Calculated properties

monoclinic InGaZnO4 [P2/m, no. 10], Li_Zn–H_i complex, Ga and Zn ordered in rows, charge +1, spin 1/2, about C1 symmetry, nucleus: Zn with 4 O at 1.93 to 1.98 Å, 2.53 Å from the atom with the most spin | HSE06 | quadrupole coupling constant of ⁶⁷Zn -7.34 MHz | EFG asymmetry parameter η 0.18 | spin density integrated over the atom's Voronoi cell 0.007 electrons | Ns↑ − Ns↓ in the atom's PAW sphere -0.004 electrons | PAW-sphere p spin population of the atom -0.005 electrons | integrated d spin density inside the atomic PAW sphere 0.017 electrons
wurtzite ZnO, C_O, charge -1, spin 1/2, about C1 symmetry, nucleus: Zn with 1 C at 1.96 Å and 3 O at 1.98 to 2.03 Å, 1.96 Å from the atom with the most spin | r²SCAN on HSE06 geometries | quadrupole coupling constant of ⁶⁷Zn -14.2 MHz | spin density integrated over the atom's Voronoi cell 0.069 electrons
sinoite (Si2N2O), Zn_Si, charge -1, spin 1/2, about C1 symmetry, nucleus: Zn with 1 O at 1.85 Å and 3 N at 1.91 to 2.03 Å, part of the defect, 2.03 Å from the atom with the most spin | DD-PBE0 on HSE06 geometries | quadrupole coupling constant of ⁶⁷Zn 30.8 MHz | spin density integrated over the atom's Voronoi cell 0.013 electrons
Si-I, Zn_Si–F_i complex, charge +1, spin 1, about Cs symmetry, nucleus: Zn with 1 F at 2.09 Å and 3 Si at 2.42 to 2.44 Å, part of the defect, 2.44 Å from the atom with the most spin | DD-PBE0 on HSE06 geometries (remark: the ground state is unsure; not fully relaxed; sensitive to the k-mesh) | quadrupole coupling constant of ⁶⁷Zn 29.6 MHz | spin density integrated over the atom's Voronoi cell 0.200 electrons